Within ωB97X-D3(BJ), the homogeneous gas reaction in which TaH(CH3)2Cl2 and SiH4 swap ligands to yield TaH2(CH3)Cl2 and SiH3CH3 is found to have a d(Ta–H) of the new bond in the first product of 1.75 angstrom, a Mayer bond index for the Ta-H bond formed in the first product of 0.99, a Ta Hirshfeld charge (first product) of 0.59 e, a Si-C distance (new bond, second product) of 1.87 angstrom, a Si-C Mayer BO (bond formed, product 2) of 1.10 and a Hirshfeld atomic charge of Si in the second reaction product of 0.31 e.
the reactant complex of the gas-phase protolysis TaH3Cp2 + HCOOH → TaH2(HCOO)Cp2 + H2 (S = 0) was studied in ωB97X-D3(BJ), where its Ta-H bond length (bond that breaks during the reaction) equals 1.77 angstrom, its MBO(Ta–H) for the bond broken during the reaction equals 0.81, its H-O bond length (bond that breaks during the reaction) equals 1.00 angstrom, its MBO(H–O) for the bond broken during the reaction equals 0.86, its separation of the tantalum and oxygen atoms between which the reaction forms a bond equals 3.98 angstrom and its Mayer bond order of the Ta–O bond formed in the reaction equals 0.02.
the homogeneous gas reaction in which TaHCl4 and AlH3 swap ligands to yield TaH2Cl3 and AlH2Cl was studied in ωB97X-D3(BJ), where its d(Ta–H) of the new bond in the first product equals 1.74 angstrom, its Mayer bond index for the Ta-H bond formed in the first product equals 0.98, its Ta Hirshfeld charge (first product) equals 0.57 e, its Al-Cl distance (new bond, second product) equals 2.10 angstrom, its Al-Cl Mayer BO (bond formed, product 2) equals 1.18 and its Hirshfeld atomic charge of Al in the second reaction product equals 0.52 e.
the transition state of the gas-phase protolysis TaH2Cp2Cl + HCl → TaHCp2Cl2 + H2 (on the singlet surface) was studied in ωB97X-D3(BJ), where its breaking Ta–H bond length equals 2.03 angstrom, its Ta-H Mayer bond order (breaking bond) equals 0.32, its breaking H–Cl bond length equals 1.83 angstrom, its H-Cl Mayer bond order (breaking bond) equals 0.20, its bond-forming Ta···Cl distance equals 3.02 angstrom and its MBO(Ta···Cl) for the bond being formed equals 0.47.